Q: What does r²SCAN give for Ti₇Co₃ (P6₃mc, no. 186)?
A: The optical dielectric constant (real part, 633 nm) is -0.72 and the imaginary permittivity ε″ at 633 nm is 28.

Q: What does r²SCAN give for SrCo2P4 (I4/mmm)?
A: The optical dielectric constant (real part, 633 nm) is 6.0 and the imaginary permittivity ε″ at 633 nm is 14.

Q: What does r²SCAN give for Fe₅ZnAl₂ (I4/mmm, no. 139)?
A: The optical dielectric constant (real part, 633 nm) is -4.3 and the imaginary permittivity ε″ at 633 nm is 14.

Q: What does r²SCAN give for Ta₅Co (Cmmm, no. 65)?
A: The optical dielectric constant (real part, 633 nm) is -4.5 and the imaginary permittivity ε″ at 633 nm is 21.

Q: What does r²SCAN give for NbRh3Ga2 (P4/mmm)?
A: The optical dielectric constant (real part, 633 nm) is 2.9 and the imaginary permittivity ε″ at 633 nm is 25.

Task: estimate the r²SCAN result for Mg₂Au₃Sn (P4/mmm, no. 123).
Answer: optical dielectric constant (real part, 633 nm) -31 and imaginary permittivity ε″ at 633 nm 21

Q: What does r²SCAN give for Zr₄AsN₃ (P6₃/mmc, no. 194)?
A: The optical dielectric constant (real part, 633 nm) is -15 and the imaginary permittivity ε″ at 633 nm is 20.

Q: What does r²SCAN give for La₄Pt₂Au₃ (P3̄m1, no. 164)?
A: The optical dielectric constant (real part, 633 nm) is -5.2 and the imaginary permittivity ε″ at 633 nm is 12.

Task: estimate the r2SCAN+rVV10 result for BaSr5Bi4 (C2/m).
Answer: optical dielectric constant (real part, 633 nm) 12 and imaginary permittivity ε″ at 633 nm 7.7

Q: What does r²SCAN give for Ba₃In₄Al₂ (C2/m, no. 12)?
A: The optical dielectric constant (real part, 633 nm) is 2.9 and the imaginary permittivity ε″ at 633 nm is 5.8.

Q: What does r²SCAN give for SnNb₃S₆ (P6₃/mcm, no. 193)?
A: The optical dielectric constant (real part, 633 nm) is 15 and the imaginary permittivity ε″ at 633 nm is 8.3.

Q: What does r²SCAN give for CaSc₂Cu₉ (R3̄m, no. 166)?
A: The optical dielectric constant (real part, 633 nm) is -11 and the imaginary permittivity ε″ at 633 nm is 12.

Task: estimate the r²SCAN result for LaYSc2Se4 (P2/m).
Answer: optical dielectric constant (real part, 633 nm) -3.3 and imaginary permittivity ε″ at 633 nm 3.0

Q: What does r²SCAN give for PdAu₂Ge₄ (P2/m, no. 10)?
A: The optical dielectric constant (real part, 633 nm) is -9.6 and the imaginary permittivity ε″ at 633 nm is 26.

Q: What does r²SCAN give for Pd₃S₄ (Fd3̄m, no. 227)?
A: The optical dielectric constant (real part, 633 nm) is -7.1 and the imaginary permittivity ε″ at 633 nm is 23.

Task: estimate the r²SCAN result for Ca3Mg9Zn2 (Immm).
Answer: optical dielectric constant (real part, 633 nm) -17 and imaginary permittivity ε″ at 633 nm 10

Task: estimate the r²SCAN result for Nb10Ge6P (P-31m).
Answer: optical dielectric constant (real part, 633 nm) -2.3 and imaginary permittivity ε″ at 633 nm 22

Q: What does r²SCAN give for La₃Pt₈Zn (R3m, no. 160)?
A: The optical dielectric constant (real part, 633 nm) is 3.6 and the imaginary permittivity ε″ at 633 nm is 19.

Task: estimate the r²SCAN result for PbZr₂O₂ (I4/mmm, no. 139).
Answer: optical dielectric constant (real part, 633 nm) 6.8 and imaginary permittivity ε″ at 633 nm 8.0

Task: estimate the r²SCAN result for Gd₃Ni₆Al₂ (Im3̄m, no. 229).
Answer: optical dielectric constant (real part, 633 nm) -8.3 and imaginary permittivity ε″ at 633 nm 27

Q: What does r2SCAN+rVV10 give for BaIrBi₂ (Cmcm, no. 63)?
A: The optical dielectric constant (real part, 633 nm) is 1.3 and the imaginary permittivity ε″ at 633 nm is 15.

Task: estimate the r2SCAN+rVV10 result for EuAgBi (P6₃/mmc, no. 194).
Answer: optical dielectric constant (real part, 633 nm) 20 and imaginary permittivity ε″ at 633 nm 18

Q: What does r²SCAN give for MoNi₆Zn (Pmm2, no. 25)?
A: The optical dielectric constant (real part, 633 nm) is -10 and the imaginary permittivity ε″ at 633 nm is 37.

Q: What does r²SCAN give for Ba₂Au₃Sn₄Bi (P4̄m2, no. 115)?
A: The optical dielectric constant (real part, 633 nm) is -3.4 and the imaginary permittivity ε″ at 633 nm is 21.

Task: estimate the r²SCAN result for Ho5Tl3 (P63/mcm).
Answer: optical dielectric constant (real part, 633 nm) 1.3 and imaginary permittivity ε″ at 633 nm 18

Q: What does r²SCAN give for AuCd-type MoIr?
A: The optical dielectric constant (real part, 633 nm) is 15 and the imaginary permittivity ε″ at 633 nm is 27.

Q: What does r²SCAN give for Au₄In₃Sn₃ (Cm, no. 8)?
A: The optical dielectric constant (real part, 633 nm) is -26 and the imaginary permittivity ε″ at 633 nm is 26.

Task: estimate the r²SCAN result for LaScZnAl (F4̄3m, no. 216).
Answer: optical dielectric constant (real part, 633 nm) -0.59 and imaginary permittivity ε″ at 633 nm 25

Q: What does r²SCAN give for ZrTa3V8 (P3m1)?
A: The optical dielectric constant (real part, 633 nm) is 2.7 and the imaginary permittivity ε″ at 633 nm is 38.

Q: What does r²SCAN give for Cu₂AgAu₂Ga₂ (C2/m, no. 12)?
A: The optical dielectric constant (real part, 633 nm) is -18 and the imaginary permittivity ε″ at 633 nm is 15.

Task: estimate the r²SCAN result for Rh₅Pd (P4/mmm, no. 123).
Answer: optical dielectric constant (real part, 633 nm) -37 and imaginary permittivity ε″ at 633 nm 29

Task: estimate the r²SCAN result for Hf₂TiCu₄Si₄ (Immm, no. 71).
Answer: optical dielectric constant (real part, 633 nm) 11 and imaginary permittivity ε″ at 633 nm 22